| Crystal | Symmetry | System | Method | Result |
|---|---|---|---|---|
| WMo2TiSe8 | P-6m2 | - | PBE+D3(BJ) | length of lattice vector a 3.316 Å; lattice constant c 25.25 Å |
| Ge3C | - | (11-20) thin film, approximately 7 Å thick | DFT-PBE | ionization potential (IP) 4.48 eV |